Simulation summary

HSE gives a Ti atom occupying a Sn lattice site in cassiterite (O$_{2}$Sn) (charge +1, spin 1/2, about C2v symmetry, nucleus: Sn with 6 O at 2.05 to 2.09 Å, 4.83 Å from the atom with the most spin, mean of 4 alike) (remark: the isotropic part lacks core polarization) a smallest-magnitude principal value of the ¹¹⁹Sn hyperfine tensor of 12.2 MHz, an intermediate-magnitude principal value of the ¹¹⁹Sn hyperfine tensor of 14.2 MHz and a tin-119 hyperfine tensor eigenvalue with the largest absolute value of 14.3 MHz.